Calculated properties

Formula & Space group & Case & Functional & Remark & Result \\
\hline
(111) La6CSb2 surface & Fm-3m, no. 225 & t_film = 17.3 Å & r2SCAN-L & - & average DOS within approximately ±0.2 eV of the Fermi level 1.315 states/eV per atom \\
NdCoGe2 & Cmcm, no. 63 & - & PBEsol & - & spin polarization near the Fermi level 67.04 %; maximum local spin moment 3.175 μB \\
(100) Zn2GaPN4 surface & I-4, no. 82 & t_film = 8.9 Å & HSE06 & doubtful: it includes the strain energy of another functional's geometry & γ_surf 2.9 J/m² \\
WRuNiSi3 & R3m, no. 160 & - & PBEsol & - & Hill-averaged shear modulus G_H 58.52 GPa; E_Hill 159.7 GPa; elastic constant C11 271.3 GPa; elastic constant C12 147.4 GPa; elastic constant C13 152.1 GPa \\
CaTiIr2Ge & I-4m2, no. 119 & neutral titanium-on-calcium antisite defect (TiCa), relative to the pure elements, supercell of 25 atoms & PBEsol & - & E_form 1.1 eV \\
(0001) RhZn2Ga surface & P63/mmc, no. 194 & t_film = 11.9 Å & r2SCAN & doubtful & electron work function 4.2 eV \\
VSnPtS6 & Cm, no. 8 & - & HSE06+D3(BJ) & - & calculated bandgap 0.0 eV \\
Hf2S & P63/mmc & I substituting for S, 1 in 8 & r2SCAN & - & substitution energy E_sub 4.1 eV \\
Ga3S4 & I41/amd, no. 141 & - & PBEsol & - & cell parameter a 7.203 Å; lattice parameter c 10.19 Å \\
Ag2CuAl2 & Imm2, no. 44 & neutral aluminum-on-copper antisite defect (AlCu), relative to the pure elements, supercell of 35 atoms & r2SCAN+SOC & doubtful: it includes the strain energy of another functional's geometry & E_form 0.0 eV \\
Y4SiSeS2 & P2/m, no. 10 & hafnium atom occupying an yttrium lattice site (HfY) (next to 3 S, 1 Se and 2 Si), 1-in-16 replacement & r2SCAN & - & substitution energy E_sub 1.7 eV \\
(11-20) CdHg3Se2Te2 surface & R3m, no. 160 & t_film = 4.5 Å & BEEF-vdW & - & CBM depth below vacuum 4.2 eV \\
AlIn17As18 & R3m, no. 160 & - & HISS & - & calculated width of the largest electronic gap close to E_F 0.840 eV; calculated HOMO-LUMO energy gap ΔE_HL 0.840 eV \\
Sc2Ge & P4/nmm, no. 129 & - & HSE06 & - & calculated bandgap 0.0 eV \\
GeSi5 & Pm & - & LDA & - & calculated width of the largest electronic gap close to E_F 0.279 eV; calculated HOMO-LUMO energy gap ΔE_HL 0.279 eV \\
(110) Ga2AsBi surface & I-42d, no. 122 & t_film = 6.4 Å & EV93 & - & CBM depth below vacuum 4.0 eV \\